DFT results

crystal  case  functional  remark  anion switching displacement relative to the cations (mean) [Å]  path-averaged effective charge of an anion [e]
polar orthorhombic HfO<sub>2</sub> (space group Pca2_1) with 12.5% of the cations replaced by Y and 6.25% by W  zero stress, single Hf<sub>26</sub>Y<sub>4</sub>W<sub>2</sub>O<sub>64</sub> SQS cell, homogeneous polarization switching with polar and spacer layers interchanged  r²SCAN+rVV10  -  0.530  -1.94
cation–anion codoped Pca2₁ ZrO<sub>2</sub> (Sc on 6.25% of cation sites, Cl on 3.12% of anion sites)  zero stress, single Zr<sub>30</sub>Sc<sub>2</sub>O<sub>62</sub>Cl<sub>2</sub> SQS cell, homogeneous polarization switching with polar and spacer layers interchanged  r²SCAN+rVV10  -  0.488  -1.91
polar orthorhombic (Pca21) HfO2 with Sc on 6.25% of the cation sites and compensating vacancies on 1.56% of the O sites  (111) film at +1% biaxial strain, one quasi-random Hf30Sc2O63 cell, uniform polarization reversal with oxygen crossing the cation planes, through Pbcm  r²SCAN+rVV10  -  0.720  -2.03
Hf<sub>0.5</sub>Zr<sub>0.5</sub>O<sub>2</sub> (Pca2₁)  film orientation (101), biaxial strain -3%, one Hf<sub>16</sub>Zr<sub>16</sub>O<sub>64</sub> SQS, switching path: uniform, via tetragonal  r²SCAN+rVV10  -  0.615  -1.98
polar orthorhombic HfO<sub>2</sub> (space group 29) with cation-site Ca at 6.25% and compensating O vacancies on 3.12% of the O sublattice  film orientation (111), biaxial strain +2%, one Hf<sub>30</sub>Ca<sub>2</sub>O<sub>62</sub> SQS, switching path: uniform, via tetragonal  r²SCAN+rVV10  the tetragonal structure is distorted  0.438  -1.94
polar orthorhombic ZrO<sub>2</sub> (space group Pca2_1) with 6.25% of the cations replaced by Al and 3.12% by W  fully relaxed, one Zr<sub>29</sub>Al<sub>2</sub>WO<sub>64</sub> SQS, uniform shift-across (SA) switching path through Pbcm, O passing through the cation planes  r²SCAN+rVV10  -  0.832  -2.03
La-doped polar orthorhombic HfO<sub>2</sub> (Pca2₁) with La on 6.25% of cation sites, compensating vacancies on 1.56% of O sites, and the dopants filling adjacent cation planes normal to b in turn  uniform P → −P switching, polar ↔ spacer layer conversion, unstressed Hf<sub>30</sub>La<sub>2</sub>O<sub>63</sub> cell  r²SCAN+rVV10  -  0.537  -1.93
polar orthorhombic HfO<sub>2</sub> (space group Pca2_1) with 6.25% of the cations replaced by Y and 3.12% by Mo  zero stress, single Hf<sub>29</sub>Y<sub>2</sub>MoO<sub>64</sub> SQS cell, homogeneous polarization switching with polar and spacer layers interchanged  r²SCAN+rVV10  -  0.570  -1.96
polar orthorhombic (Pca21) Hf0.5Zr0.5O2 with Ba on 3.12% of the cation sites and W on 3.12% of the cation sites  stress-free, one quasi-random Hf15Zr15BaWO64 cell, uniform polarization reversal with the polar and spacer layers swapping roles  r²SCAN+rVV10  -  0.570  -1.95
polar orthorhombic (Pca21) Hf0.5Zr0.5O2 with Ba on 3.12% of the cation sites and compensating vacancies on 1.56% of the O sites  (111) film at 0% biaxial strain, one quasi-random Zr16Hf15BaO63 cell, uniform polarization reversal with oxygen crossing the cation planes, through Pbcm  r²SCAN+rVV10  -  0.671  -2.04
Al-doped polar orthorhombic ZrO<sub>2</sub> (Pca2₁) with Al on 12.5% of cation sites, compensating vacancies on 3.12% of O sites, and the dopants filling adjacent cation planes normal to b in turn  mechanically free Zr<sub>28</sub>Al<sub>4</sub>O<sub>62</sub> cell, single-domain switching by way of Pbcm, oxygen traversing the cation layers  r²SCAN+rVV10  the polar phase is strongly distorted; includes an atom's hop to another site  0.847  -2.00
(Mg, Ge)-codoped w-AlN with Mg on 8.33% and Ge on 8.33% of cation sites  stress-free, single Al<sub>40</sub>Mg<sub>4</sub>Ge<sub>4</sub>N<sub>48</sub> special quasirandom structure, collective polarization reversal through the hexagonal-BN-like intermediate  r²SCAN+rVV10  -  1.188  -2.99